DFT results

Compound	Case	Theory	Result
CH3CCH2 adsorbed on Ni/Si-terminated NiSi(111)	-	rev-vdW-DF2	q_Bader(ads) -1.74 e; ΔWF on adsorption, 1.16 nm² per adsorbate -0.35 eV; upper end of the adsorbate's harmonic vibrational spectrum 2982 1/cm
NH3 on InP(100) (2×2) with P dimers each bearing a single H	coverage 0.72 per nm², intact	r2SCAN+rVV10	total Bader charge summed over the adsorbate atoms, net of nuclear charge 0.05 e; adsorption-induced vacuum level shift -0.38 eV
octafluorocyclobutane adsorbed on α-quartz SiO2(0001) with 9.7 geminal silanols per nm²	coverage 0.70 per nm², intact	r2SCAN+rVV10	total Bader charge summed over the adsorbate atoms, net of nuclear charge -0.02 e; adsorption-induced vacuum level shift -0.06 eV
CH2CHCC adsorbed on Al/Ir-terminated IrAl(110)	-	rev-vdW-DF2	q_Bader(ads) -1.16 e; ΔWF on adsorption, 1.02 nm² per adsorbate -0.49 eV; upper end of the adsorbate's harmonic vibrational spectrum 3035 1/cm